DFT results

[r²SCAN] Cs3AmSb2O6 (space group P-3m1, trigonal): mean electron mass = 3.00 electron masses
[r²SCAN] lithium ruthenium fluoride (Li2RuF6) (space group P42/mnm, tetragonal): mean Bader charge (Li) = 0.92 e, mean Bader charge (Ru) = 2.22 e, mean Bader charge (F) = -0.68 e
[r²SCAN] intermetallic YMg2Ni (space group Cmcm, orthorhombic): electrons per atom (filled shells, Y 4d) = 2.5, band centre from the Fermi level (filled shells, Y 4d) = -1.73 eV, electrons per atom (filled shells, Ni 3d) = 9.0, band centre from the Fermi level (filled shells, Ni 3d) = -1.69 eV
[r²SCAN] HgTiTeO6 (space group P-31c, trigonal): field gradient Vzz (Ti) = 2.51 ×10²¹ V/m², field gradient's asymmetry (Ti) = 0.00, quadrupole coupling size (Ti) = 15.0 MHz, highest NQR line (Ti) = 3.21 MHz, field gradient Vzz (Te) = 2.19 ×10²¹ V/m², field gradient's asymmetry (Te) = 0.00
[r²SCAN] bismuth manganese platinum oxide (BiMnPtO6) (space group P42nm, tetragonal): volume = 11.6 Å³ per atom
[r2SCAN+U] Na9U3Si4O20F2 (space group P2/m, monoclinic): distance to the next valence band of its spin = 1.82 eV, distance to the valence top of the other spin = 1.48 eV
[r2SCAN+rVV10] KCdPdCl6 (space group C2): energy above hull = 64 meV/atom, cohesive energy = 2.88 eV/atom, density = 3.16 g/cm³
[r2SCAN+U+rVV10] rhombohedral CrCl3: bulk over shear modulus = 1.67, longitudinal sound speed = 3.80 km/s, transverse sound speed = 2.19 km/s, mean sound speed = 2.44 km/s, Debye temperature = 258 K, minimum lattice thermal conductivity = 0.58 W/(m K) [measured: CrCl3 (phase not stated): Debye temperature 100 K (measured at about half the Debye temperature)]
[r2SCAN+rVV10] intermetallic ScAgBi2 (space group P4/nmm, tetragonal): resistivity times mean free path along worst axis = 33.9 ×10⁻¹⁶ Ω m²
[r2SCAN+rVV10] Ag3CdCl8 (space group C2/m): mean Bader basin volume (Ag) = 17.0 Å³, mean Bader basin volume (Cd) = 15.8 Å³, mean Bader basin volume (Cl) = 27.5 Å³
[r2SCAN+U+rVV10 shifted to the HSE06 gap] potassium cadmium chromium chloride (KCdCrCl6) (space group P-31c, trigonal): onset of direct absorption at 1 per μm = 4.30 eV, calculated onset above band gap = 0.07 eV, onset of direct absorption at 10 per μm = 4.87 eV, direct absorption at 589 nm = 0.00 per μm, efficiency of an ideal solar cell 0.5 μm thick by direct absorption = 0.0 %
[r²SCAN] ytterbium magnesium nickel hydride (YbMgNiH4) (space group P213, cubic): mean electron mass = 1.40 electron masses
[r²SCAN] Ti2CuH2 (space group I4/mmm): field gradient Vzz (Ti) = 0.30 ×10²¹ V/m², field gradient's asymmetry (Ti) = 0.00, quadrupole coupling size (Ti) = 1.77 MHz, highest NQR line (Ti) = 0.379 MHz, field gradient Vzz (Cu) = 3.99 ×10²¹ V/m², field gradient's asymmetry (Cu) = 0.00
[r2SCAN+rVV10] intermetallic Ba2Mg2Bi3 (space group C2/m, monoclinic): volume = 35.8 Å³ per atom
[r2SCAN+rVV10] Na3Bi2CrSe6 (space group C2/m): other spins edge below the valence band top = 0.02 eV, other spins edge above the conduction band bottom = 0.68 eV
[r2SCAN+rVV10] lithium lead thorium chloride (Li2PbThCl8) (space group P-1, triclinic): volume = 27.7 Å³ per atom